Calculations on the reactant complex of the gas-phase abstraction CoCl2 + SiCl3 → CoCl + SiCl4 (triplet) with r2SCAN-D4//ωB97X-D3(BJ) (remark: not checked against measurements) yield an enthalpy at 298 K with respect to the infinitely separated reactants of -141.1 kJ/mol. With HSE06 hybrid DFT, we obtain for interstitial H near SiO2-covered polar faces of GaN (1.6 Å into the amorphous SiO2 from interface 1, the Ga face, (0001), of GaN against SiO2, bonded to 1 O at charge +1, bonded to 1 Ga at charge -1) (remark: one site in one model; a metastable level; the H stays a proton, with its electrons on the stack's own atoms; this method missed its lab check) a vertical transition level relative to the valence band maximum of GaN, q = 0 → +1 of 1.83 eV, an ionic relaxation energy in charge state +1 after a vertical transition from charge state 0 of 1.21 eV and a mass-weighted displacement ΔQ between charge states +1 and 0 of 4.2 amu^½ Å. Calculations on the splitting of surface-bound CH3OH into surface-bound CH3O and H on the rhodium (211) surface already carrying 1.7 ethylcyclopentadienyl ligands per square nanometer (1.78 nm² cell) with r2SCAN+rVV10//rev-vdW-DF2 (remark: the same calculation in rev-vdW-DF2 missed its lab check on clean surfaces' barriers; any barrier to entering the layer is left out; the slab's lower magnetic state isn't used) yield an energy of the activated complex relative to the reactant in the gas phase of -0.32 eV. Calculations on Ag on Si's site in diamond cubic Si (space group Fd-3m) (charge +1, spin 1, about Cs symmetry, nucleus: Si with 4 Si at 2.35 to 2.38 Å, 6.75 Å from the atom with the most spin, mean of 2 alike) with r2SCAN on HSE06 geometries (remark: the ground state is unsure) yield an integrated spin magnetization in the atom's Voronoi volume of 0.022 electrons. With RPBE on rescaled rev-vdW-DF2 geometries, we obtain for a single Al-for-Ta substitution 3.3 Å deep in the N-terminated ε-TaN(10-11) slab (remark: the same calculation in rev-vdW-DF2 missed its lab check on pure metals) a substitutional energy of Al at the Ta site (μ_Al and μ_Ta from the pure solids) of 1.61 eV. With r2SCAN+rVV10, we obtain for Sr+Ge co-substituted GaN in the zinc blende structure (cation site fractions: Sr 25%, Ge 25%) (stress-free, one quasi-random Ga24Sr12Ge12N48 cell) a mean net Bader charge of Ga of 1.59 e, a mean net Bader charge of Ge of 1.98 e, a mean net Bader charge of Sr of 1.45 e and a mean net Bader charge of N of -1.65 e. With DFT-LDA, we obtain for ZrO2 (polar orthorhombic Pca2₁) doped with Eu on 6.25% of the cation sublattice and charge-balanced by vacancies on 1.56% of O sites (stress-free, one quasi-random Zr30Eu2O63 cell, uniform polarization reversal with oxygen crossing the cation planes, through Pbcm) (remark: the same calculation in r2SCAN+rVV10 missed its lab check; real films switch at far lower fields) an intrinsic coercive field from the maximum slope of the switching path, forward of 16.7 MV/cm and an intrinsic Ec from the steepest slope of the path (backward) of 14.6 MV/cm. With optB88-vdW//rev-vdW-DF2, we obtain for the reaction Ru(dmbd)(CO)3* → Ru(CO)3* + dmbd* on Ru(10-15) precovered with 1.2 dmbd per nm² (1.69 nm² cell, dmbd: 2,3-dimethylbutadiene) (remark: the same calculation in rev-vdW-DF2 missed its lab check on clean surfaces' barriers) an energy of the activated complex relative to the reactant in the gas phase of -3.76 eV. With harmonic transition-state theory on optB88-vdW//rev-vdW-DF2, we obtain for NH3* → NH2* + H* on Al/Co-terminated CoAl(110) with 6.6 preadsorbed Al(CH3) per nm² (0.91 nm² cell) (remark: the same calculation in rev-vdW-DF2 missed its lab check on clean surfaces' barriers; the layer rearranges into a higher form than its reference, and a lower one may exist) a log10 of the forward rate constant in s⁻¹ at 200 °C of 0.9, a log10 of the forward rate constant in s⁻¹ at 300 °C of 3.0, a log10 of the forward rate constant in s⁻¹ at 400 °C of 4.4, a log10 of the reverse rate constant in s⁻¹ at 300 °C, per site at unit coverages of 2.8 and a log10 of the unblocked reaction probability per gas-surface encounter at 300 °C (no blocking by the layer) of -10.2. Calculations on a C atom (bonded to H, 2 C and Hf; one of 5 alike) of intact adsorbed HfCp(NMe2)3 on amorphous HfO2 with 6.7 F per nm² (coverage 0.84 per nm²) with r2SCAN ΔSCF on r2SCAN+rVV10 geometries (remark: not checked against measurements; one small patch, and a learned potential made the glass; the surface is metastable, as it has a lower form) yield a C 1s chemical shift ΔEb against C with H, 2 C and Hf neighbours in HfCp(NMe2)3 vapour of 0.80 eV, an initial-state part of the C 1s shift (relative to C bonded to H, 2 C and Hf in gaseous HfCp(NMe2)3) of 1.61 eV and a final-state effect on the C 1s binding-energy shift with respect to C bonded to H, 2 C and Hf in gaseous cyclopentadienyltris(dimethylamido)hafnium of -0.81 eV. With r2SCAN meta-GGA, we obtain for an H atom (neighbours Zn at 1.66 Å (which has 3 O), Zn at 1.68 Å (3 O); nearest O at 2.60 and 2.76 Å) at interstitial H (charge -1; as H on metal; nearest metals Zn at 1.7 Å, Zn at 1.7 Å, Zn at 2.9 Å, Zn at 3.1 Å and Zn at 3.2 Å) in amorphous In-Zn-O with In:Zn = 1:5 (remark: such values missed their lab check, which had only other elements; a learned potential made the glass; usually not the lowest form at this charge) an electric quadrupole coupling constant C_Q of the ²H nucleus of 0.057 MHz and an asymmetry parameter η of the electric field gradient tensor of 0.56. Calculations on a Ga atom (bonded to 4 O; 3.07 Å from the defect) at interstitial H (charge -1; as a hydroxyl; nearest metals Ga at 2.5 Å, Ga at 2.7 Å, Ga at 3.1 Å, Ga at 3.3 Å and Ga at 3.3 Å) in amorphous Ga-Zn-O with Ga:Zn = 2:1 with r2SCAN meta-GGA (remark: not checked against measurements; a learned potential made the glass; metals trap two of the electrons; includes a lasting rearrangement of the glass; without the cell's charged background, about 0.2 eV higher per unit of positive charge; with the core hole its sign may differ) yield a ΔEB(Ga 1s, initial state) with respect to the pristine-film Ga average of -0.43 eV and a Ga 1s BE shift (initial state only, same atom, defective minus pristine) of 0.07 eV. With r2SCAN meta-GGA, we obtain for CuAu (space group P4/mmm, No. 123) (L10 structure) a Bader charge of Cu on the site beside 8 Au and 4 Cu of 0.34 e and a Bader charge of Au on the site beside 8 Cu and 4 Au of -0.34 e. With ωB97M-V/C-PCM//B3LYP-D4, we obtain for aqueous HO2⁻ oxidizing the Si-Si bond of the silicon model cluster SiH3-SiH3 (no further explicit waters, etchant at 1 mol/L, an alternative to the lowest path found, multistep oxidation) (remark: this method missed its lab check; with so few waters the barrier may be far off) a largest free energy barrier at 25 °C measured from the reactants or any preceding minimum of 32.1 kJ/mol. With ωB97M-V/SMD//B3LYP-D4, we obtain for Si–O bond cleavage in SiF3-OSiH3 (a cluster model of SiO2) by F⁻ in aqueous solution (2 further explicit waters, etchant at 1 mol/L, associative path) (remark: this method missed its lab check; no saddle was found, so a constrained structure stands in for it) an electronic energy of the first saddle point (Si–F bond formation) measured from the separated reactants of -28.3 kJ/mol. With HSE06 on r2SCAN geometries, we obtain for an O atom (bonded to 1 In, 1 Ga and 1 Zn; 3.94 Å from the defect) at an O vacancy (charge 0; the missing O was bonded to 1 In and 2 Zn; nearest metals Zn at 1.2 Å, In at 1.8 Å, Zn at 2.5 Å, Zn at 3.3 Å and Zn at 3.3 Å) in amorphous In-Ga-Zn oxide (In:Ga:Zn = 2:1:3) (remark: such values missed their lab check; a learned potential made the glass) a ¹⁷O C_Q of 5.12 MHz. With ωB97M-V/SMD//B3LYP-D4, we obtain for the aqueous cleavage of the Ta-O bond of TaO(OH)2-OTaO(OH)2 (a cluster model of Ta2O5) by HCl (3 further explicit waters, etchant at 1 mol/L, its parts already together, a path on which the metal first binds the new group) (remark: this method missed its lab check; the change with temperature is unreliable; rough, as its top isn't a saddle; the metal has fewer neighbors than in many solids, so may react far more easily than its film; the metal may hold too few waters; ωB97M-V's barriers on metals are below measured ones; forms with a further bridge, which can be much lower, were left out) an effective activation Gibbs energy at 80 °C (maximum rise above the lowest preceding minimum, reactants and off-path minima included) of 64.6 kJ/mol and a log10 of the per-bond transition state theory rate in s⁻¹ at 80 °C with 1 M preformed etchant complex of 3.3. With LAK on r2SCAN geometries, we obtain for an O atom (bonded to 3 In; 2.49 Å from the defect) at an O vacancy holding two H (charge 0; as two H on metals; the missing O was bonded to 3 In and 1 Ga; nearest metals Ga at 2.1 Å, In at 2.2 Å, In at 2.2 Å, In at 2.3 Å and In at 3.6 Å) in amorphous In-Ga-O with In:Ga = 3:1 (remark: such values missed their lab check; a learned potential made the glass) a ¹⁷O C_Q of 4.10 MHz. Calculations on Cd on the Ga site paired with Cd on the Ga site (Cd_Ga–Cd_Ga) in GaN (charge +1, spin 3/2, about C1 symmetry, nucleus: Ga with 4 N at 1.90 to 1.96 Å, 4.09 Å from the atom with the most spin) with HSE06 hybrid DFT (remark: the isotropic part lacks core polarization) yield a principal value of A(⁶⁹Ga) closest to zero of -31.4 MHz, a gallium-69 hyperfine parameter along the principal axis of second-strongest coupling of -34.0 MHz and a largest-magnitude principal value of the ⁶⁹Ga hyperfine tensor of -34.5 MHz. Calculations on the gas-phase conversion of SiH2I2 to SiH2IOC(CH3)(O) via protonolysis by CH3C(O)OH with release of HI with ωB97X-D3(BJ) yield an entropy change from separated reactants to the transition state on the singlet potential energy surface at 298 K and 1 bar of -180.9 J/(mol K) and a zero-point energy correction to the activation enthalpy from separated reactants (singlet pathway) of 4.6 kJ/mol. Calculations on B on Al's site next to Li on Al's site in wurtzite AlN (space group P63mc) (charge -1, spin 1/2, about C1 symmetry, nucleus: B with 4 N at 1.60 to 1.67 Å, part of the defect, 1.6 Å from the atom with the most spin) with r2SCAN on HSE06 geometries (remark: in a test radical the isotropic part was over 25% off the all-electron value) yield a ¹¹B isotropic HFCC of -25.6 MHz and a dipolar hyperfine coupling T of ¹¹B (A∥ = a_iso + 2T) of 2.25 MHz. Calculations on Zn–I bond scission of ZnI* to Zn* + I* over Cu(111) with RPBE//rev-vdW-DF2 (remark: an adsorbate has partly split; no saddle was found on the path) yield an activation energy along the proposed path, from the adsorbed reactant of 0.00 eV. Calculations on an O atom (bonded to 3 In; 2.91 Å from the defect) at two interstitial H from a split H2 (charge 0; as one H on metal and a hydroxyl; the metals nearest to either H are In at 1.7 Å, Ga at 2.5 Å, In at 2.7 Å, In at 2.8 Å and In at 3.0 Å) in amorphous In-Ga-O with In:Ga = 2:1 with r2SCAN meta-GGA (remark: not checked against measurements; a learned potential made the glass; with the core hole its sign may differ) yield a ΔEB(O 1s, initial state) with respect to the pristine-film O average of -0.62 eV and an O 1s BE shift (initial state only, same atom, defective minus pristine) of -0.31 eV. Calculations on an O atom (neighbours Ga at 1.85 Å (which has 4 O), Ga at 1.85 Å (5 O), Ga at 2.06 Å (4 O); 2.12 Å from the defect) at an O vacancy holding two H (charge 0; as two H on metals; the missing O was bonded to 3 Ga; nearest metals Ga at 1.6 Å, Ga at 2.0 Å, Ga at 2.1 Å, Ga at 3.0 Å and Ga at 3.6 Å) in amorphous Ga2O3 with LAK ΔSCF on r2SCAN geometries (remark: not checked against measurements; a learned potential made the glass) yield an O 1s chemical shift in binding energy, referenced to the average of all O sites in the defect-free film of -0.23 eV. Calculations on an O monovacancy (V_O) in tetragonal GeO2 (net spin 1 μB at charge +1 and 0 μB at charge 0) with r2SCAN meta-GGA (remark: one charge is never the lowest (negative U)) yield a mass-weighted displacement ΔQ between charge states +1 and 0 of 2.60 amu^½ Å and a largest shift in atomic position between the relaxed +1 and 0 charge states of 0.18 angstrom. Calculations on the gas-phase metathesis of MoBr4 with SiH3N(CH3)2 to form Mo(N(CH3)2)Br3 and SiH3Br with ωB97M-V//ωB97X-D3(BJ) yield an Eckart tunneling correction factor for the highest transition state at 100 °C of 1, an Eckart tunneling correction factor for the highest transition state at 200 °C of 1, an Eckart tunneling correction factor for the highest transition state at 300 °C of 1 and an Eckart tunneling correction factor for the highest transition state at 400 °C of 1. With r2SCAN meta-GGA, we obtain for a freestanding NW (wire axis ∥ [100], D = 0.8 nm) of W2N (space group I41/amd, No. 141) (18 atoms per repeat, as W12N6) (remark: partly reconstructed from the ideal cut) an average bond length change upon relaxation from the ideal cut of 4.3 % and a maximum internuclear distance across the wire of 7.9 angstrom. Calculations on reacted Sr(C5Me5)2 (split into C10H15Sr (on O) and C10H16 (with H from the slab, with no bond to the surface)) on hydroxylated α-cristobalite SiO2(101) (single silanols, 4.9 OH/nm²) (coverage 0.61 per nm²) with r2SCAN on r2SCAN+rVV10 geometries (remark: other products may be lower) yield an adsorption-induced vacuum level shift ΔE_vac (relative to the surface without adsorbate) of -0.25 eV. Calculations on Mg on the Si site paired with Ti on the Si site (Mg_Si–Ti_Si) in β-Si3N4 (space group P63/m, No. 176) (net spin 0 μB at charge 0 and 1 μB at charge -1, in a metastable form at charge -1) with HSE06 hybrid DFT (remark: one vibration describes it poorly; such values missed their lab check) yield an effective mode energy in charge state 0, one-dimensional 0/-1 configuration coordinate of 93 meV, a mean number of phonons emitted (Huang–Rhys factor) on relaxing in charge state -1 from the charge 0 geometry of 87, an effective mode energy in charge state -1, one-dimensional 0/-1 configuration coordinate of 34 meV and an emission FWHM at 0 K for electron capture in charge state 0 of 0.57 eV. With harmonic transition-state theory on r2SCAN+rVV10//rev-vdW-DF2, we obtain for the reaction CH3C(CH3)NCHCH* → CH3CCH3* + CHCHN* on Al-terminated NiAl(100) (remark: the same calculation in rev-vdW-DF2 missed its lab check on barriers) a log10 of the forward rate constant in s⁻¹ at 200 °C of 5.1, a log10 of the forward rate constant in s⁻¹ at 300 °C of 6.5, a log10 of the forward rate constant in s⁻¹ at 400 °C of 7.5 and a log10 of the reverse rate constant in s⁻¹ at 300 °C, per site at unit coverages of -1.0. Calculations on an O atom (neighbours Ga at 1.83 Å (which has 4 O), Ga at 1.89 Å (4 O), Zn at 2.18 Å (5 O), In at 2.50 Å (6 O); 3.86 Å from the defect) at an O vacancy (charge +2; the missing O was bonded to 3 Ga; nearest metals Ga at 1.9 Å, Ga at 2.1 Å, Ga at 2.4 Å, Ga at 3.3 Å and Ga at 3.3 Å) in a-In–Ga–Zn–O with cation ratio In:Ga:Zn = 1:3:2 (1 eV broadening, energy scale calibrated to ZnO's measured peak) with LAK with a full core hole on r2SCAN geometries (remark: not checked against measurements; a learned potential made the glass; includes a lasting rearrangement of the glass) yield a cross section at the 1st of 3 maxima in the O K-edge NEXAFS spectrum of 1.12 Mb, a cross section at the 2nd of 3 maxima in the O K-edge NEXAFS of 0.89 Mb and a maximum cross-section of the 3rd of 3 peaks in the O K-edge absorption spectrum of 0.67 Mb. Calculations on vanadium on the Ti site in anatase (TiO2) (charge 0, spin 1/2, about Cs symmetry, nucleus: O with 2 Ti at 1.91 to 1.97 Å and 1 V at 1.95 Å, 1.95 Å from the atom with the most spin, mean of 2 alike) with r2SCAN on HSE06 geometries yield a ¹⁷O NQCC of -1.62 MHz and an integrated spin magnetization in the atom's Voronoi volume of 0.016 electrons.